Calculated properties

LaOF in Pnma; r2SCAN; electron effective mass: 4.30 electron masses
Ga2Rh2La in P4/nmm; r2SCAN; electrons per atom (filled shells, La 5d): 1.9; band centre from the Fermi level (filled shells, La 5d): -2.76 eV; electrons per atom (filled shells, La 4f): 0.2; band centre from the Fermi level (filled shells, La 4f): -1.87 eV; electrons per atom (filled shells, Rh 4d): 8.4; band centre from the Fermi level (filled shells, Rh 4d): -2.49 eV